DFT results

Q: What does r²SCAN give for a CaAuSn(010) slab (Imm2, no. 44)?
A: The workfunction is 2.47 eV.

Task: estimate the r²SCAN result for a ScAu(110) slab (Pm-3m, no. 221).
Answer: workfunction 3.69 eV

Q: What does r²SCAN give for a Mn2Rh(010) slab (Cmcm, no. 63)?
A: The workfunction is 4.24 eV.

Q: What does r2SCAN+rVV10 give for the (10-13) surface of SnSiTe3 (P-31m)?
A: The workfunction is 5.04 eV.